compound & symmetry & system & functional & remark & result \\
\hline
orthorhombic zinc silicon nitride & - & - & PBEsol & - & volume per atom 10.3 Å³/atom \\
C15 Pt2Y & - & - & PBE & - & D(E) averaged from about 0.2 eV below to about 0.2 eV above E_F 0.582 states/eV per atom; Hill-averaged shear modulus G_H 78.67 GPa; VRH-averaged elastic modulus E 204.3 GPa; elastic stiffness constant C11 248.7 GPa; elastic stiffness constant C12 129.2 GPa; elastic stiffness constant C44 94.59 GPa \\
tetragonal PZT 50/50 & P4/mmm & at 9 GPa & HSE06 & - & theoretical minimum direct band gap 2.807 eV \\
rhombohedral Al2 N7 Sc5 & R-3m & - & MACE-MPA-0 (machine-learned potential) & - & B_0 214 GPa \\
cubic Li1 Pd1 Sn2 & Fm-3m & on the lattice of LiPdGa2 & WC & without LO-TO splitting & highest-frequency Γ mode without LO–TO splitting 416 1/cm \\
BaSc4Si3 & P4/mmm & - & PBE & - & theoretical bandgap 0.00 eV \\
monoclinic Ge1 Hf1 O7 Y2 & Cm & - & GW (G₀W₀@PBE) & - & theoretical minimum direct band gap 6.217 eV \\
Cr3Si-type Nb3Sb & - & - & revPBE & doubtful: it includes the strain energy of another functional's geometry & ΔH_f -0.27 eV/atom \\